DFT results

Within GW (G₀W₀@HSE06), BaSrIn4O8 (space group No. 6) is found to have a computed band gap of 4.04 eV.

Within HSE06, a neutral O vacancy (3-fold site) in CsFeMo2O8 (space group P-3m1) (36-atom cell) (remark: not the ground state) is found to have a computed widest gap in the density of states around E_F of 1.556 eV, a computed energy of the lowest unoccupied state relative to the highest occupied state of 0.695 eV, a net spin magnetization integrated over the cell of 13 μB and a max. atomic spin moment m_s of 4.049 μB.

Within r2SCAN+rVV10, Ta2NbSi2 (space group P4/mbm) is found to have a density of states within about 0.2 eV of the Fermi energy of 0.565 states/eV per atom.

Within r2SCAN, Mg3SSe2 (space group No. 9) is found to have a computed band gap of 3.50 eV.

The (110) surface of rock-salt AgBr (space group Fm-3m) (14.0 Å film) was studied in LDA, where its electron affinity χ equals 5.31 eV. Experimentally, AgBr (Fm-3m) has an electron affinity of 3.5 eV (p-type).

A neutral Ni vacancy in RbNiBr3 (space group P63/mmc) (30-atom cell) was studied in SCAN+rVV10 (remark: not the ground state), where its net spin magnetization integrated over the cell equals 8 μB and its max. atomic spin moment m_s equals 1.502 μB.

Within HSE06, LaIrO4 (space group No. 14) is found to have a computed band gap of 0.00 eV.

Pd9Cu2Bi (space group No. 123) was studied in r2SCAN, where its a-axis lattice constant equals 3.988 Å and its c-axis lattice parameter equals 11.44 Å.